Simulation summary

Calculations on the H_i–Si_Ge pair in diamond-cubic Ge (Fd-3m) (at the measured lattice, charge 0, spin 1/2, about C3v symmetry, nucleus: Ge with 4 Ge at 2.44 to 2.45 Å, 5.91 Å from the atom with the most spin, mean of 3 alike) with r2SCAN on HSE06 geometries (remark: this charge is never the stable one; probably depends on the cell's size) yield a net spin on the atom (in its Voronoi cell) of 0.015 electrons.